First-principles data

Crystal; Space group; Case; Method; Result
Nb₃TeI₇; P3m1; -; PBEsol+DMFT; "largest lasting moment of a d shell in the paramagnet 0.086 μB; largest instantaneous moment of a d shell 1.687 μB"
CrPt₂Cd; P4/mmm; uniaxial strain ∥ [110]: +2.4%; MACE-MPA-0 (machine-learned potential); "energy relative to the unstrained cell 3.334 meV/atom; uniaxial stress, positive in tension 2.805 GPa"